{"compound": "freestanding (001)-oriented Hf0.5Zr0.5O2 thin film 6 cation layers thick, cut from the ferroelectric orthorhombic Pca2_1 phase", "system": "polar axis c, Hf and Zr in alternate planes, 1×2 cell, with 2 × (OH⁻ added on the positive face and H⁺ added on the negative face), doped with 1 Be for Hf and 1 O vacancy per 53 Å² cell, dopants in the outermost cation layer at the polarization's negative face", "method": "one-shot HSE06 on r2SCAN+rVV10 orbitals and geometries", "remark": "the same calculation in r2SCAN+rVV10 missed its lab check; includes a lasting rearrangement of the host; the doped film is only metastable with the dopants in the middle; includes a rearrangement of a face with the dopants in the middle", "segregation energy from the film's middle (negative if favorable) [eV per Be]": -1.876}
{"compound": "free-standing (-111) slab of monoclinic (P21/c) ZrO2 with 6 cation layers", "system": "bare, doped with 1 Be for Zr and 1 O vacancy per 44 Å² cell, dopants in the second cation layer", "method": "one-shot HSE06 on r2SCAN+rVV10 orbitals and geometries", "remark": "the same calculation in r2SCAN+rVV10 missed its lab check; includes a lasting rearrangement of the host; includes a move of the O vacancy to the surface", "segregation energy from the film's middle (negative if favorable) [eV per Be]": -0.581}